DFT results

crystal  symmetry  method  result
Mn2Pd5Au  #55  DFT (r2SCAN)  size of the spin moment per manganese atom with spin-orbit interaction included 4.18 μB; size of the spin moment per palladium atom with spin-orbit interaction included 0.15 μB; total spin moment M_spin with spin–orbit coupling (SOC) 9.18 μB per formula unit
HfTi3Ni2  #63  DFT (r2SCAN)  size of the spin moment per titanium atom with spin-orbit interaction included 0.43 μB; total spin moment M_spin with spin–orbit coupling (SOC) 0.57 μB per formula unit